DFT results

Ag₂CsSbSe₄ [No. 23]; r2SCAN+rVV10 shifted to the HSE06 gap; refractive index at long wavelengths 2.48; electronic permittivity 6.13; refractive index at 589 nm 2.81; birefringence at long wavelengths 0.167; birefringence at 589 nm 0.193; onset of direct absorption at 1 per μm 2.16 eV
NiS₄Se₃Y₈ [No. 166]; DFT (r2SCAN); plasma frequency 2.66 eV; rms Fermi velocity 4.35 ×10⁵ m/s; resistivity times mean free path 35.2 ×10⁻¹⁶ Ω m²; lowest plasma frequency 2.48 eV; highest plasma frequency 2.74 eV; resistivity times mean free path along best axis 32.8 ×10⁻¹⁶ Ω m²